At the rev-vdW-DF2 level, Hf(CpH)(NH2) adsorbed on Hf/N-terminated HfN(100) shows a shortest bond from adsorbate Hf to surface N of 2.13 Å, a shortest bond from adsorbate Hf to surface Hf of 3.12 Å, a shortest bond from adsorbate C to surface Hf of 2.47 Å, a shortest bond from adsorbate N to surface Hf of 2.30 Å, a longest Hf-C bond length within the adsorbate of 2.46 Å and a longest C-C bond length within the adsorbate of 1.55 Å. At the r²SCAN ΔSCF on r²SCAN+rVV10 geometries level, a surface Co atom (bonded to 6 Si, and to Cl and W of the adsorbate; 0.5 Å below the adsorbate-free surface's top heavy atom) beside reacted WOCl4 (split into Cl2OW (on Co and Si), Cl (on Si) and Cl (on Co and Si)) on clean CoSi2(111) surface with Si–Co–Si trilayer termination (at a coverage of 0.91/nm²) (remark: its lab check passed, but had no case like this; other products may be lower) shows a core-level Co 2p3/2 binding-energy shift (relative to the substrate's own line) of -0.31 eV, an initial-state part of the Co 2p3/2 shift (relative to the substrate's own line) of -0.01 eV and a final-state (screening) part of the Co 2p3/2 shift (relative to the substrate's own line) of -0.30 eV.